Calculated properties

- ruthenium vanadium oxide (Ru₂VO₇) (P2₁/c): r²SCAN+rVV10 density 5.63 g/cm³, energy above competing phases 48 meV/atom, cohesive energy 5.40 eV/atom
- Ta2O6(NO) (P4mm): r²SCAN+rVV10 density 6.53 g/cm³, energy above competing phases 278 meV/atom, cohesive energy 6.13 eV/atom, states at Fermi level 0.29 per eV per atom
- gold hafnium oxide (Au₂Hf₂O₅) (C2/m): DFT (r2SCAN) density 10.85 g/cm³, energy above competing phases 92 meV/atom, cohesive energy 6.22 eV/atom, states at Fermi level 0.12 per eV per atom
- Ba-Fe-Sn compound BaFeSn (Cmcm): DFT (r2SCAN) density 5.73 g/cm³, energy above competing phases 90 meV/atom, cohesive energy 3.79 eV/atom, states at Fermi level 0.44 per eV per atom
- PbPo (Fm-3m): r²SCAN+rVV10 density 9.54 g/cm³, energy above competing phases -143 meV/atom, cohesive energy 3.11 eV/atom; vs experimental value: density 9.6 g/cm³ (halite)
- strontium thulium silicide (Sr₃Tm₂Si₅) (P2₁/m): DFT (r2SCAN) density 4.95 g/cm³, states at Fermi level 0.386 per eV per atom
- nickel scandium oxide (Ni₃Sc₂O₆) (C2/m): r²SCAN+U density 5.17 g/cm³
- cesium indium oxide (CsInO₂) (I-42d): DFT (r2SCAN) density 5.52 g/cm³, energy above competing phases 2 meV/atom
- MgMn₅TiP₆O₂₄ (P1): r²SCAN+U density 3.33 g/cm³, energy above competing phases 43 meV/atom
- iron beryllium aluminum silicide (Fe₈Be₈AlSi₇) (I4mm): DFT (r2SCAN) density 5.33 g/cm³, energy above competing phases 53 meV/atom, cohesive energy 4.55 eV/atom, states at Fermi level 0.33 per eV per atom
- yttrium nitride (Y₅N₄) (P-1): DFT (r2SCAN) density 5.56 g/cm³, energy above competing phases 17 meV/atom, cohesive energy 6.14 eV/atom, states at Fermi level 0.24 per eV per atom
- Al₄SiC₂ (P2₁/m), treated as non-magnetic: DFT (r2SCAN) density 2.88 g/cm³, cohesive energy 4.98 eV/atom, states at Fermi level 0.145 per eV per atom
- Fe3TeI4 (Pc): r²SCAN+U+rVV10 density 5.24 g/cm³, energy above competing phases 99 meV/atom, states at Fermi level 0.14 per eV per atom
- nickel gold arsenide (NiAu₂As₂) (P-3m1): r²SCAN+rVV10 density 12.16 g/cm³, energy above competing phases 273 meV/atom, cohesive energy 3.64 eV/atom, states at Fermi level 0.42 per eV per atom
- niobium gallium boride (NbGa₃B₂) (P-3m1): DFT (r2SCAN) density 6.29 g/cm³, energy above competing phases 224 meV/atom, cohesive energy 4.71 eV/atom, states at Fermi level 0.33 per eV per atom
- lanthanum niobium oxide (La₂NbO₄) (Ama2): DFT (r2SCAN) density 6.57 g/cm³, cohesive energy 6.88 eV/atom